First-principles data

## MoPt3Ni3 (P63/m), neutral Mo vacancy, 28-atom cell
r2SCAN results
mean radial displacement of the defect's first coordination shell (positive outward): 0.004 angstrom
maximum change in position of a host atom: 0.042 angstrom

## GaAlSTe2 (No. 9)
r2SCAN results
density: 4.344 g cm⁻³
average nearest-neighbor distance: 2.388 angstrom
cell parameter a: 6.998 angstrom
lattice parameter b: 12.32 angstrom
c: 7.179 angstrom
angle between the a and c axes of the conventional cell: 108.4 deg

## Cs3F2Cl (No. 164)
r2SCAN+rVV10 results
theoretical VBM–CBM gap: 5.6 eV

## CdHg2Zn2S5 (No. 160), (11-20) facet, t_film = 4.0 Å
r2SCAN results
ionisation energy: 6.1 eV

## CdSn5Se6 (No. 12), (010) facet, t_film = 12.5 Å
r2SCAN results
average nearest-neighbor distance: 2.752 angstrom
film thickness measured between the outermost atomic centers: 10.78 angstrom
minimum distance between any two atoms: 2.663 angstrom

## MgNi2Si2, (100) slab, thickness: approx. 11 Å, indexing: ordered cell, substitution: In for outermost Mg
LDA results
density of states N(E) averaged over approximately EF ± 0.2 eV: 0.448 states/eV per atom

## Sr7Ca3 (No. 2), (001) facet, t_film = 10.2 Å
r2SCAN+D3(BJ) results
density of states N(E) averaged over approximately EF ± 0.2 eV: 1.261 states/eV per atom

## V2NiSi2 (No. 12)
PET-OMat-S (machine-learned potential) results
bulk modulus: 180 GPa

## Mg2Ta2O7 (No. 2)
MACE-MPA-0 (machine-learned potential) results
mean atomic volume: 13 Å³/atom

## NaO2Cl (No. 15)
optB88-vdW results
theoretical width of the largest electronic gap close to EF: 2.574 eV
theoretical HOMO-LUMO gap: 2.574 eV

## Ag3SbTe4 (C2/m), neutral Ag-on-Te antisite (next to 4 Ag and 2 Sb), 24-atom cell, from the pure elements
OFR2 results
remark: doubtful: it includes the strain energy of another functional's geometry
E_f: 1.0 eV

## Pd8AgZn2 (No. 71), (001) facet, t_film = 11.9 Å
r2SCAN results
electron work function: 4.9 eV

## HfSbTe (No. 12), neutral Hf vacancy, relative to the pure elements, supercell of 30 atoms
PBEsol results
E_f: 3.4 eV

## NdTe3 (No. 63), 2D sheet, layer number N = 1
LDA+U+SOC results
theoretical VBM–CBM gap: 0.0 eV

## RuWO5 (No. 38), Se dopant on an O site (next to 2 Ru and 1 W), 1-in-20 replacement
optB88-vdW results
remark: doubtful: it includes the strain energy of another functional's geometry
substitution energy E_sub: 3.8 eV

## HfTiSSe3, vanadium dopant on a Ti site in a sheet, 1-in-6 replacement
HSE12 results
remark: doubtful: this k-mesh is coarse for a metal
electron work function: 6.5 eV